Computed values

1. MgCuAgGa [F-43m]: r2SCAN average QTAIM charge of Mg 1.60 e, average QTAIM charge of Cu -0.58 e, average QTAIM charge of Ag -0.85 e, average QTAIM charge of Ga -0.18 e
2. tetragonal CaRu₂P₂ [I4/mmm]: r2SCAN average QTAIM charge of Ca 1.42 e, average QTAIM charge of Ru -0.24 e, average QTAIM charge of P -0.47 e
3. monoclinic CdRuO₄ [P2/c]: r2SCAN average QTAIM charge of Cd 1.42 e, average QTAIM charge of Ru 2.25 e, average QTAIM charge of O -0.92 e
4. monoclinic Sr₂AgPuO₆ [C2/m]: r²SCAN+U average QTAIM charge of Ag 0.78 e, average QTAIM charge of Sr 1.65 e, average QTAIM charge of Pu 2.66 e, average QTAIM charge of O -1.12 e
5. TmAl3(BO3)4 [R32]: r2SCAN average QTAIM charge of Tm 2.29 e, average QTAIM charge of Al 2.61 e, average QTAIM charge of B 2.43 e, average QTAIM charge of O -1.65 e
6. monoclinic Sc₄Zr₂C₃S₃ [C2/c]: r2SCAN average QTAIM charge of Sc 1.73 e, average QTAIM charge of Zr 1.93 e, average QTAIM charge of C -2.19 e, average QTAIM charge of S -1.41 e
7. orthorhombic SrMg₅Ni₂ [Immm]: r2SCAN average QTAIM charge of Sr 1.32 e, average QTAIM charge of Mg 1.15 e, average QTAIM charge of Ni -3.53 e
8. MgPd4Sn5 [C2/m]: r2SCAN average QTAIM charge of Mg 1.60 e, average QTAIM charge of Pd -0.84 e, average QTAIM charge of Sn 0.35 e
9. monoclinic AsTeO₅ [C2/c]: r2SCAN average QTAIM charge of As 2.84 e, average QTAIM charge of Te 3.01 e, average QTAIM charge of O -1.17 e
10. monoclinic La₈Sn₂Ge [C2/m]: r2SCAN average QTAIM charge of La 0.72 e, average QTAIM charge of Sn -1.89 e, average QTAIM charge of Ge -1.98 e
11. Cs2Ag2TiSe4 [C222]: r²SCAN+rVV10 average QTAIM charge of Cs 0.80 e, average QTAIM charge of Ag 0.23 e, average QTAIM charge of Ti 1.64 e, average QTAIM charge of Se -0.92 e
12. monoclinic Sr₃NiInO₆ [C2/c]: r²SCAN+U average QTAIM charge of Sr 1.59 e, average QTAIM charge of Ni 1.35 e, average QTAIM charge of In 1.81 e, average QTAIM charge of O -1.32 e